[r2SCAN] calcium gallium arsenide (Ca3Ga2As4) (Pnnm), (010)-oriented surface, outermost layer Ca, subsurface As: isotropic surface stress f (tensile positive) = 0.2 N/m